Calculated properties

According to r2SCAN ΔSCF on r2SCAN+rVV10 geometries, a surface Al atom (bonded to 9 Al, and to Si of the adsorbate; 0.2 Å above the adsorbate-free surface's top heavy atom) beside the adsorbed product of the step SiH4 → SiH3* + H* on bare Al(111) slab (0.91 nm⁻² coverage) (remark: its lab check passed, but had no case like this; the product may have lower forms) has an Al 2p3/2 binding energy (referenced to the Fermi level, calibrated to one measured line) of 72.43 eV, an Al 2p3/2 BE shift from the substrate signal of -0.22 eV, a ΔBE_initial(Al 2p3/2) vs. substrate peak of -0.24 eV and a core-hole screening contribution to the Al 2p3/2 BE shift relative to the substrate signal of 0.02 eV.

According to r2SCAN ΔSCF on HSE06 geometries, a Ga atom (bonded to 4 O at 1.79 to 1.92 Å; 2.7 Å from the defect's centre; 6.8 Å into the amorphous InGaZnO4 from the interface) at an O vacancy (charge +2; 6.3 Å into the amorphous InGaZnO4 from the interface) in a stack of a-HfO2/a-InGaZnO4 stack (remark: atoms' shifts narrowly missed their lab check; one small model of the interface; includes a wider rearrangement of the stack; atoms move off their sites) has a Ga 2p core-level shift with respect to the mean binding energy in the interior of a-InGaZnO4 without the defect of 0.25 eV.